Ca12Si3GeO4 in Pmm2 | rSCAN (remark: doubtful: it includes the strain energy of another functional's geometry) | E_mix (ref. Ca3SiO and Ca3GeO, both Imma) -0.047 meV per atom